With r2SCAN meta-GGA, we obtain for AuFeNa2As2 (P-4m2) a formation energy of -0.36 eV per atom.

Calculations on S2OCl6 (P1) with r2SCAN+D4 yield a formation energy of -0.44 eV per atom.

With DFT (PBE), we obtain for BaSn2 (P21/m) (no spin) a formation energy of -0.50 eV per atom.

Calculations on BeBa3S4 (I-43m) with r2SCAN meta-GGA yield a formation energy of -1.89 eV per atom.